r²SCAN+rVV10 predicts that an unsupported 5-cation-layer (111) slab cleaved from ferroelectric o-HfO₂ (Pca21) (polar along c, F⁻ addition (positive face) paired with O-to-F exchange (negative face), 1 of each per cell, in-plane area 45 Å²) (remark: not checked against measurements; the k-mesh can miss a band edge) has an ionization energy (IE) of the surface toward which the polarization points of 7.61 eV, an ionization energy of the negative polar surface of 6.95 eV, an electron affinity (positive polarization face) of 2.94 eV, an electron affinity E_vac − E_C on the side with negative bound polarization charge of 2.29 eV and a computed band gap E_g (counting any surface states) of 4.67 eV. one-shot HSE06 on r²SCAN+rVV10 orbitals and geometries gives a slab model of the tetragonal Hf₀.₅Zr₀.₅O₂ (101) surface (P42/nmc, free-standing, 6 cation layers) (2 H₂O adsorbed on each side of the slab per 45 Å² cell, Hf and Zr on alternating planes, indexed to a 3.6 × 3.6 × 5.2 Å bulk cell) (remark: this method missed its lab check; sensitive to the arrangement of H; the k-mesh can miss a band edge) an ionization energy from the bulk VBM at the surface with the higher vacuum level of 7.87 eV and a bulk-based ionization potential (IP) of the surface with lower E_vac of 7.71 eV. r²SCAN+rVV10 predicts that a free-standing (101) film of 6 cation layers cut from polar orthorhombic (Pca21) ZrO2 (polar axis c, with 1 × (OH⁻ added on the positive face and H⁺ added on the negative face) per 37 Å² cell) (remark: not checked against measurements; sensitive to the arrangement of H; the k-mesh can miss a band edge) has an ionization energy (IE) of the surface toward which the polarization points of 6.15 eV, an ionization energy of the negative polar surface of 6.16 eV, an electron affinity (positive polarization face) of 2.05 eV, an electron affinity E_vac − E_C on the side with negative bound polarization charge of 2.07 eV and a computed band gap E_g (counting any surface states) of 4.10 eV.